{"formula": "FeAlGe", "sg": "P4_2/mmc, tetragonal", "case": "copper at the iron position, 1 out of 8", "xc": "r2SCAN+rVV10", "substitution energy [eV]": 0.24}
{"formula": "Cs2KI3", "sg": "P-3m1, trigonal", "case": "(10-10) surface, 13.6 Å thin film", "xc": "r2SCAN meta-GGA", "computed band-gap energy [eV]": 3.59}
{"formula": "ScCoH3", "sg": "Cmcm", "case": "neutral Sc vacancy, 40-atom cell", "xc": "DFT (PBEsol)", "mean radial shift ⟨Δr⟩ of the defect's first neighbours (negative if inward) [Å]": -0.106, "displacement d_max of the most displaced host atom [Å]": 0.192}
{"formula": "LaVNiP2", "sg": "I-4m2", "case": "(100) surface, 7.6 Å film", "xc": "optPBE-vdW", "near-Fermi-level density of states (DOS, window half-width ≈ 0.2 eV) [states/eV per atom]": 0.614, "spin polarisation near the Fermi level [%]": 28.61, "highest spin moment of any atom [Bohr magnetons]": 1.915}
{"formula": "Mg4Pd5Bi4", "sg": "R3m, rhombohedral", "xc": "rev-vdW-DF2", "near-Fermi-level density of states (DOS, window half-width ≈ 0.4 eV) [states/eV per atom]": 0.347}
{"formula": "Zr3Co2Ga4", "sg": "P-6", "xc": "HSE06 hybrid DFT", "near-Fermi-level density of states (DOS, window half-width ≈ 0.4 eV) [states/eV per atom]": 0.358}
{"formula": "B20 nickel monosilicide", "sg": "P2_13, cubic", "case": "titanium at the nickel position, 1 out of 16", "xc": "MGGAC", "remark": "doubtful: the average over energy may be far from the value at the Fermi level itself, and can even change the other way", "near-Fermi-level density of states (DOS, window half-width ≈ 0.4 eV) [states/eV per atom]": 0.300}
{"formula": "Pd8AuZn2", "sg": "C2/m, monoclinic", "case": "(001) surface, 17.8 Å thin film", "xc": "r2SCAN meta-GGA", "average nearest-neighbor distance [Å]": 2.637, "vertical distance between the film's topmost and bottommost nuclei [Å]": 17.19, "smallest interatomic separation [Å]": 2.554}
{"formula": "CdB2GeO6", "sg": "R-3, rhombohedral", "case": "beryllium at the boron position, 1 out of 8", "xc": "r2SCAN meta-GGA", "net spin magnetisation per cell [Bohr magnetons]": 1, "highest spin moment of any atom [Bohr magnetons]": 0.178}
{"formula": "NbVO5", "sg": "P2_1/m, monoclinic", "case": "(010) surface, 9.2 Å thin film", "xc": "HSE06 hybrid DFT", "computed band-gap energy [eV]": 3.12}
{"formula": "SrAu2SnSe4", "sg": "I222, orthorhombic", "case": "(100) surface, 10.2 Å thin film", "xc": "DFT (PBEsol)", "average nearest-neighbor distance [Å]": 2.609, "vertical distance between the film's topmost and bottommost nuclei [Å]": 9.831, "smallest interatomic separation [Å]": 2.478}
{"formula": "Al4NP3", "sg": "R3m, rhombohedral", "case": "antimony at the phosphorus position (site 3 of 3), 1 out of 12", "xc": "PET-OMat-S (machine-learned potential)", "substitution energy [eV]": 2.04}